First-principles data

- Y2OTe2(11-20) (P-6m2, no. 187), 4.0 Å thick layer: r²SCAN CBM depth below vacuum 3.35 eV
- Si6Ge3CSn2 (P1, no. 1), neutral germanium vacancy (V_Ge) (next to 1 C), 36-atom host supercell: PBEsol calculated E_LUMO − E_HOMO 0.000 eV
- LiLu2Pt(110) (Fm-3m, no. 225), 9.6 Å thick layer: PBEsol surface energy σ 1.17 J m-2
- In4Al2P3Sb3 (P3m1, no. 156), neutral antimony vacancy (V_Sb) (next to 3 Al and 1 In), 36-atom host supercell: PBEsol mean radial displacement of the defect's first coordination shell (positive outward) -0.434 angstrom, largest displacement of a host atom 0.474 angstrom
- TaNbO5 (P-1): PBEsol enthalpy of mixing ΔH_mix from the C2/c end members Nb2O5 and Ta2O5 1.413 meV per atom
- Nb3WSi8 (Immm, no. 71), neutral silicon vacancy (V_Si) (site 1 of 3), pure-element reservoirs, 36-atom supercell: r²SCAN ΔE_f 2.95 eV
- NbWSi4 (Cmmm): PBEsol electronic DOS in a window of about ±0.4 eV centered on the Fermi energy 0.272 states/eV per atom
- Al3PAs2 (Imm2, no. 44), tin substitutional on aluminum (Sn_Al) (next to 2 As and 2 P), 1 out of 15: rSCAN (remark: doubtful: it includes the strain energy of another functional's geometry) substitution energy 2.17 eV
- ScCu2GaO4 (P-3m1, no. 164), zinc substitutional on gallium (Zn_Ga), 1 out of 4: RPBE net magnetic moment of the simulation cell (spin only) 0.994 Bohr magnetons, maximum atom-resolved spin moment 0.102 Bohr magnetons
- Hf2InC MAX phase: LDA electronic DOS in a window of about ±0.4 eV centered on the Fermi energy 0.275 states/eV per atom
- LaNbN2Cl2 (R3m, no. 160), 2D form, 2L: optB88-vdW calculated energy band gap 1.28 eV
- PtInGa (F-43m), Ni substituting for Pt, 1 in 8: PBEsol substitution energy 0.87 eV